Computed values

Within r2SCAN, AlCuSeS [I2₁2₁2₁, no. 24] is found to have an energy offset between the first and second valence bands of 0.05 eV.

the calcium protactinium hydride Ca₂PaH₈ [Immm, no. 71] was studied in r2SCAN, where its μ_Pa equals 0.70 Bohr magnetons.

RbInP2Se6 [P-1] was studied in r²SCAN+rVV10, where its volume per atom equals 27.5 A^3/atom.

intermetallic Ti₂Pd₉Cu [P4/mmm, no. 123] was studied in r2SCAN, where its ħω_p equals 3.69 eV, its RMS Fermi velocity equals 3.67 ×10⁵ m/s, its interconnect figure of merit ρλ equals 15.2 ×10⁻¹⁶ Ω m², its lowest free-carrier plasma energy equals 2.38 eV, its maximum plasma energy ħω_p equals 4.20 eV and its product of resistivity and electron mean free path along the most favourable axis equals 12.5 ×10⁻¹⁶ Ω m².

the calcium bismuth fluoride Ca₂BiF₂ [I4/mmm, no. 139] was studied in r2SCAN, where its first-neighbor distance r(Ca–F) equals 2.32 Å and its first-neighbor distance r(Ca–Bi) equals 3.45 Å.

the barium silver tin sulfide BaAgSn₂S₄ [Cmcm, no. 63] was studied in r²SCAN+rVV10, where its silver 4d density of states at the Fermi energy per eV per silver atom equals 0.054, its barium 5d density of states at the Fermi energy per eV per barium atom equals 0.12, its tin 5s density of states at the Fermi energy per eV per tin atom equals 0.43, its tin 5p density of states at the Fermi energy per eV per tin atom equals 0.091 and its sulfur 3p density of states at the Fermi energy per eV per sulfur atom equals 0.37.

Within r2SCAN, CaFe2SiC [Cmcm] is found to have a Vzz at the Si nucleus of 2.96 ×10²¹ V/m², a ηQ(Si) of 0.56, a Vzz at the C nucleus of -2.87 ×10²¹ V/m² and a ηQ(C) of 0.25.

the potassium copper nickel fluoride K₃CuNi₂F₉ [C2/m, no. 12] was studied in HSE06, where its theoretical electronic band gap equals 4.31 eV.